Calculated properties

r2SCAN meta-GGA predicts that the recoil ejection of F from the surface of HF-dosed clean amorphous InGaZnO4, 1.7 HF/nm² (PKA: F with 1 F–Ga bond to the surface, depth from topmost atom: 0.36 Å, direction: outward normal, cell: 1.16 nm², temperature: 0 K) (remark: not checked against measurements; a learned potential made the glass) has a frozen-atom removal energy (to take neutral F far away with every atom frozen) of 5.64 eV.
r2SCAN meta-GGA gives the recoil ejection of OH from the surface of GaN (10-10) bearing one OH on every topmost Ga atom and one H on every topmost N atom (whole OH group kicked along the outward surface normal, 1 O–Ga bond to the surface, group's O atom 0.48 Å below the topmost atom, 0.99 nm² cell, 0 K) (remark: not checked against measurements) a frozen-atom removal energy (to take neutral OH far away with every atom frozen) of 4.92 eV.
PBEsol on r2SCAN geometries gives the recoil ejection of SiO2 from the surface of Si0.5Ge0.5(100) (2×1), H-capped on every dimer atom, with 1.6 nm⁻² of extra O added (kick along the outward normal to the group SiO2 as a whole with ligands that it shared with its neighbours, which has 1 Si-Si, 1 Si-Ge and 2 O-Si bonds to the surface and whose Si lies 2.70 Å below the highest atom, 1.22 nm² cell at 0 K) (remark: not checked against measurements) a frozen-atom removal energy (to take neutral SiO2 far away with every atom frozen) of 11.51 eV.
r2SCAN meta-GGA predicts that the recoil ejection of N from the surface of clean Mo(110) + 4.8 N/nm² (outermost N atom with 3 N-Mo bonds to the surface, recoil along the outward surface normal, 0.84 nm² cell, 0 K) (remark: this method missed its lab check on differences between elements' cohesive energies) has a frozen-atom removal energy (to take neutral N far away with every atom frozen) of 7.15 eV.
PBEsol on r2SCAN geometries predicts that the recoil ejection of Ti from the surface of (100) surface of TiN, initially bare, where 11.2 N per nm² are each replaced by 2 O (T = 0 K, cell area A = 0.71 nm², outward recoil ⊥ surface, Ti bound to 5 substrate O atoms, height −0.44 Å relative to the topmost atom) (remark: not checked against measurements; the free atom's calculated spin isn't the real one's) has a frozen-atom removal energy (to take neutral Ti far away with every atom frozen) of 13.95 eV.
r2SCAN+rVV10 on r2SCAN geometries gives the recoil ejection of F from the surface of clean W(110) + 28.3 F/nm² (outermost F coordinated to 1 W of the surface, kicked straight out along the normal, lateral cell area 0.85 nm², 0 K) (remark: the same calculation in r2SCAN missed its lab check on differences between elements' cohesive energies) a frozen-atom removal energy (to take neutral F far away with every atom frozen) of 6.48 eV.
PBEsol on r2SCAN geometries gives the recoil ejection of HfF5 from the surface of initially bare amorphous HfO2 surface with O replaced by 2 F (5.0 per nm²) (HfF5 incl. shared ligands, outward surface-normal kick, 1 Hf-F, 4 F-Hf surface bonds, Hf 1.87 Å below the top atom, 1.19 nm² cell, 0 K) (remark: not checked against measurements; a learned potential made the glass) a frozen-atom removal energy (to take neutral HfF5 far away with every atom frozen) of 12.07 eV.
r2SCAN+rVV10 on r2SCAN geometries gives the recoil ejection of F from the surface of clean Al(110) + 8.9 F/nm² (outermost F coordinated to 1 Al of the surface, kicked straight out along the normal, lateral cell area 0.90 nm², 0 K) (remark: the same calculation in r2SCAN missed its lab check on differences between elements' cohesive energies) a frozen-atom removal energy (to take neutral F far away with every atom frozen) of 7.14 eV.
PBEsol on r2SCAN geometries predicts that the recoil ejection of O from the surface of fluorinated α-Al2O3(0001), with 15.3 bridging F per nm² (kick 25° from the outward normal at a random open azimuth to the O atom, which has 4 O-Al bonds to the surface and lies 2.07 Å below the highest atom, 1.37 nm² cell at 0 K) (remark: not checked against measurements) has a frozen-atom removal energy (to take neutral O far away with every atom frozen) of 10.42 eV.
RPBE on r2SCAN geometries predicts that the recoil ejection of ZrF from the surface of fluorinated monoclinic ZrO2(001), with 7.5 bridging F per nm² (kick along the outward normal to the group ZrF as a whole with ligands that it shared with its neighbours, which has 4 Zr-O, 1 Zr-F and 1 F-Zr bonds to the surface and whose Zr lies 1.14 Å below the highest atom, 1.07 nm² cell at 0 K) (remark: not checked against measurements) has a frozen-atom removal energy (to take neutral ZrF far away with every atom frozen) of 17.72 eV.
r2SCAN+rVV10 on r2SCAN geometries predicts that the recoil ejection of Si(OH)2 from the surface of bare low-quartz SiO2(0001), reconstructed with surface siloxane bridges, plus 4.9 added HF per nm² (1.44 nm² cell, 0 K, initial velocity along the outward normal given to the whole Si(OH)2 unit, which is anchored by 2 Si-O bonds and whose Si sits 1.32 Å below the top atom) (remark: not checked against measurements) has a frozen-atom removal energy (to take neutral Si(OH)2 far away with every atom frozen) of 11.83 eV.
RPBE on r2SCAN geometries predicts that the recoil ejection of H from the surface of β-phase Si3N4(0001) functionalized with 6.0 OH nm⁻² and 6.0 NH nm⁻² (PKA: H with 1 H–N bond to the surface, depth from topmost atom: 0.69 Å, direction: outward normal, cell: 1.50 nm², temperature: 0 K) (remark: not checked against measurements) has a frozen-atom removal energy (to take neutral H far away with every atom frozen) of 4.59 eV.